Calculated properties

Calculations on Rb5Zr4F21 (space group P21) with r²SCAN+rVV10 yield a total magnetic moment per atom of 0.00 μ_B/atom. Calculations on HgMn2Te2 (space group I4/mmm) with r²SCAN+rVV10 yield a modulus of rigidity of 11 GPa and a Young's modulus E of 27 GPa. Calculations on Ca3ScAlSb4 (space group P41) with r2SCAN yield an average volume per atom of 29.4 Å³/atom. With r²SCAN+U, we obtain for AgMoO(PO4) (space group C2/c) an E(lowest non-altermagnetic order) − E(lowest altermagnetic order) of -159.7 meV per magnetic atom. With r²SCAN+U, we obtain for ZnCo2MnO4 (space group Pm) a compression modulus of 139 GPa. With r2SCAN, we obtain for CaAuAs (space group P63/mmc) an average volume per atom of 22.4 Å³/atom. Calculations on Li2Hf2IrPtAlSn (space group I212121) with HSE06 yield a calculated min. direct gap of 2.03 eV and a calculated energy gap including spin-orbit interaction of 1.62 eV. Calculations on La4AsO2 (space group P3) with r²SCAN+rVV10 (remark: the magnetic order is undecided) yield a total magnetic moment per atom of 0.05 μ_B/atom. With r2SCAN, we obtain for ThMnCoSn2 (space group P4/nmm) an average volume per atom of 21.1 Å³/atom. With the RPA on formation and cohesion (on r²SCAN's orbitals), we obtain for Ruddlesden-Popper Sr2HfO4 a formation energy in the random phase approximation of -3.46 eV atom⁻¹ and an E_coh (RPA) of 6.20 eV atom⁻¹. With r2SCAN, we obtain for Mg5Ta3N8 (space group R-3m) a total magnetic moment per atom of 0.00 μ_B/atom. With r2SCAN, we obtain for Zr4CoPd4Pb4 (space group P-43m) a formation energy from the elements of -0.51 eV atom⁻¹.